Within r2SCAN+rVV10, a neutral Al-on-Cu antisite (next to 4 Al, 2 Cu and 2 V) in VCu5Al2 (Pmmm) (32-atom cell) is found to have a density of states within about 0.4 eV of the Fermi level of 0.316 states/eV per atom, a net spin moment of the cell of 0.000 μB and a largest spin moment on one atom of 1.961 μB. KMoPO5Cl (100) (P4/nmm) (9.7 Å film) was studied in HISS, where its computed band gap equals 3.7 eV. NiCu2Sn4 (010) (C2/m) (10.3 Å film) was studied in HSE06, where its density of states within about 0.2 eV of the Fermi level equals 0.305 states/eV per atom. Within PBEsol, MoNi5 (10-10) (P-62m) (7.5 Å film) is found to have a density of states within about 0.2 eV of the Fermi level of 1.228 states/eV per atom. Within PBEsol, neutral Pd on the Mg site in Mg3Y3PdCuAl (P3) (27-atom cell) is found to have a density of states within about 0.4 eV of the Fermi level of 0.747 states/eV per atom. Within PET-MAD-S 1.6 (machine-learned potential), Nb3S4 (P63/m) is found to have an energy of formation of -1.3 eV per atom. Within HISS, Tl substituting for Al in delafossite CuAlO2 (R-3m) (1 in 16) is found to have a computed widest gap near the Fermi level of 3.882 eV and a computed gap between filled and empty levels of 3.882 eV. Within GW (G0W0 from PBEsol), ScAsS4 (I-4) is found to have a computed band gap of 2.7 eV. Within r²SCAN, a neutral missing C atom (next to 1 Hf and 5 Ti) in ordered Hf0.2Ti0.8C (I4/m) (40-atom cell) is found to have a density of states within about 0.4 eV of the Fermi level of 0.173 states/eV per atom. Within optB88-vdW, In substituting for Si in La2Ni2GeSi (P4mm) (1 in 4) (remark: doubtful: it includes the strain energy of another functional's geometry) is found to have a substitution energy of 0.7 eV. Measurements on bulk HgS (cinnabar (alpha), P3121) find a band gap of 2.1 eV (direct). Within HSEsol+SOC, HgS (101) (P42/mnm) (14.4 Å film) is found to have a computed band gap of 2.9 eV. Sc7Co2S2 (010) (Imm2) (6.8 Å film) was studied in PBEsol+DMFT, where its computed band gap equals 0.0 eV. Mg4NiCu (P4/mcc) was studied in PBEsol, where its bulk modulus equals 62 GPa. Within PBEsol, a neutral missing Cu atom in Pt3Cu2 (R-3m) (35-atom cell, Cu-rich) is found to have a defect formation energy of 1.4 eV. LuBiO4 (001) (P2/c) (10.8 Å film) was studied in HSE06, where its computed smallest direct gap equals 2.583 eV. Within PBEsol, TiAgIn (001) (C2/m) (9.6 Å film) (remark: doubtful: a label or description may not fit the structure that was computed) is found to have a density of states within about 0.2 eV of the Fermi level of 0.757 states/eV per atom, a spin polarisation near the Fermi level of 1.42 % and a largest spin moment on one atom of 1.098 μB. Within LDA, a neutral Mg vacancy in MgCd3O4 (Cmmm) (32-atom cell) (remark: doubtful) is found to have a net spin moment of the cell of 0.000 μB. Within HSE06+D3(BJ), a neutral missing Ta atom in TaOCl2Br (C2/m) (30-atom cell) is found to have a computed widest gap near the Fermi level of 2.066 eV, a computed gap between filled and empty levels of 0.518 eV, a net spin moment of the cell of 1 μB and a largest spin moment on one atom of 0.239 μB. Within HISS, Ni3Sn2Sb (100) (Cmcm) (5.9 Å film) (remark: doubtful) is found to have a density of states within about 0.2 eV of the Fermi level of 0.264 states/eV per atom. A neutral Cu vacancy in CuAsSe (Pnma) (24-atom cell) was studied in PBEsol, where its density of states within about 0.4 eV of the Fermi level equals 0.222 states/eV per atom. Within BEEF-vdW, the (110) surface of Rb2KCoH6 (Fm-3m) (11.7 Å film) (remark: doubtful: it includes the strain energy of another functional's geometry) is found to have a surface energy of 0.5 J/m². Co2Ge3O8 (100) (C2/m) (14.3 Å film) was studied in HSE06, where its electron affinity equals 2.3 eV. CrV2MoN4 (11-20) (P3m1) (6.8 Å film) was studied in PBEsol, where its mean distance to the nearest neighbour equals 1.956 Å, its distance between the film's outermost nuclei equals 5.413 Å and its shortest distance between two atoms equals 1.856 Å. Within HSE06, a neutral missing Se atom (site 4 of 5) in MgZn6Se5Te2 (R3m) (42-atom cell, from the pure elements) is found to have a defect formation energy of 3.7 eV.